First-principles data

| Formula | Space group | Case | Method | Electron work function [eV] |
|---|---|---|---|---|
| Zn6NiIrBa2 | R-3m, No. 166 | (11-20) face, 13.2 Å thin film | r2SCAN+rVV10 | 3.33 |
| Ag3Te2 | P-421m, No. 113 | (001) face, 10.2 Å thin film | BEEF-vdW | 5.25 |
| AlZn2Y3Mg3 | P-62m, No. 189 | (10-10) face, 13.1 Å thin film | LDA | 3.30 |
| L12 Pt3Cr | - | (311) face, 7.0 Å thin film | PBEsol | 5.19 |